First-principles data

## Co₃Cr₅ (Cmmm, No. 65)
mTASK results
remark: doubtful
net spin moment: 0.64 μB/atom

## Mn₄PAs₃ (Pm, No. 6)
r²SCAN results
net spin moment: 1.01 μB/atom

## AgCr4MnSe8 (F-43m), -2.4% biaxial strain in the (001) plane
HSE06 results
net spin moment: 1.14 μB/atom

## Cr₂FeTe₄ (C2/m, No. 12)
PBEsol results
net spin moment: 0.89 μB/atom

## Sn₄Co₃ (R-3m, No. 166), on the lattice of Rh3Sn4
r²SCAN results
net spin moment: 0.25 μB/atom

## Au₅Mn (Pmmn, No. 59), -1.2% biaxial strain in the (100) plane
PBEsol results
net spin moment: 0.71 μB/atom

## SnPt₂U (P6₃/mmc, No. 194)
BEEF-vdW results
net spin moment: 0.59 μB/atom

## FeCaOSe (P2₁, No. 4)
WC results
net spin moment: 0.00 μB/atom